Calculated properties

MgO (Fm-3m), Cr on Mg's site, charge +2, spin 1, about C2h symmetry, nucleus: Cr with 6 O at 1.92 to 1.99 Å, part of the defect and with the most spin / r²SCAN on HSE06 geometries (remark: transition-metal guests' couplings missed their lab check; the orbital term is left out, and may be large; in a test radical the isotropic part was over 25% off the all-electron value) / anisotropic hyperfine constant b of ⁵³Cr (A∥ = a + 2b): -12.3 MHz